DFT results

According to GFN1-xTB (tight binding), WSi5C6 (space group P3m1) has a cell volume per atom of 11.7 Å³ per atom.